DFT results

C7H8IN [P212121] | r2SCAN+rVV10 shifted to the HSE06 gap | energy at which direct absorption first reaches 1 per micrometre: 4.29 eV | computed absorption onset energy minus bandgap: 0.13 eV | energy at which direct absorption first reaches 10 per micrometre: 4.40 eV | coefficient of direct absorption for 589 nm light: 0.00 per μm | limiting efficiency of a 0.5-micrometre-thick solar cell based on the direct absorption spectrum: 0.0 %